Task: estimate the PBEsol result for cubic Ti3Mn2FeN in Fd-3m.
Answer: bulk modulus B0 225 GPa

Task: estimate the r²SCAN+rVV10 result for monoclinic Pd3InAs3 in Cm.
Answer: V/N 18.1 A^3/atom